Lu2SSe2 [#44]; HSE06; ΔE vs. Immm order -9.935 meV per atom
Sr2CaMgCl8 [#65]; r2SCAN; ΔE vs. Immm order -2.575 meV per atom